First-principles data

[rev-vdW-DF2] CH3COOH adsorbed on bare Ni(100), adsorbed without dissociation, 1.04/nm²: shortest bond length between an C atom of the adsorbate and an Ni atom of the surface = 1.98 angstrom